Simulation summary

reaction 6 Al(CH3CH(CH2)CH3)3(g) + Ru(chd)(CO)3(g) → RuAl6(s) + C6H6(g) + 9 CH3CH(CH3)CH3(g) + 9 CH3C(CH2)CH3(g) + 3 CO(g) + H2(g), chd: 1,3-cyclohexadiene; optB88-vdW//rev-vdW-DF2 (remark: this method missed its lab check, putting depositions too far uphill); reaction energy (electronic) 1.19 eV; Gibbs free energy of reaction at 200 °C and 1 bar partial pressure of each gas -10.89 eV; Gibbs free energy of reaction at 300 °C and 1 bar partial pressure of each gas -13.22 eV; Gibbs free energy of reaction at 400 °C and 1 bar partial pressure of each gas -15.51 eV
reaction Ir(EtCp)(CO)2(g) → Ir(s) + cyclo[C(CHCH3)CHCHCHCH](g) + 2 CO(g) + 1/2 H2(g); r2SCAN+rVV10//rev-vdW-DF2 (remark: this method missed its lab check, putting depositions too far uphill); reaction energy (electronic) 2.62 eV; Gibbs free energy of reaction at 200 °C and 1 bar partial pressure of each gas 0.59 eV; Gibbs free energy of reaction at 300 °C and 1 bar partial pressure of each gas 0.22 eV; Gibbs free energy of reaction at 400 °C and 1 bar partial pressure of each gas -0.14 eV
the reaction Ru(cod)(CO)3(g) + 8 O2(g) → Ru(s) + 8 CO2(g) + 3 CO(g) + 6 H2(g), cod: 1,5-cyclooctadiene; rev-vdW-DF2 (remark: this method missed its lab check, putting depositions too far uphill); reaction energy (electronic) -28.56 eV; Gibbs free energy of reaction at 200 °C and 1 bar partial pressure of each gas -34.54 eV; Gibbs free energy of reaction at 300 °C and 1 bar partial pressure of each gas -35.55 eV; Gibbs free energy of reaction at 400 °C and 1 bar partial pressure of each gas -36.59 eV
the reaction 2 MoOCl4(g) + 7 SiH2Cl2(g) → MoSi2(s) + MoO2Cl2(g) + 5 SiCl4(g) + 7 H2(g); RPBE//rev-vdW-DF2 (remark: this method missed its lab check, putting depositions too far uphill); reaction energy (electronic) -4.56 eV; Gibbs free energy of reaction at 200 °C and 1 bar partial pressure of each gas -6.13 eV; Gibbs free energy of reaction at 300 °C and 1 bar partial pressure of each gas -6.39 eV; Gibbs free energy of reaction at 400 °C and 1 bar partial pressure of each gas -6.67 eV